Calculated properties

According to DFT-PBE, LuScSiGeO7 (space group P1) has an energy relative to the composition-weighted average of LuScSi2O7 and LuScGe2O7 in their C2 forms of 6.608 meV atom⁻¹.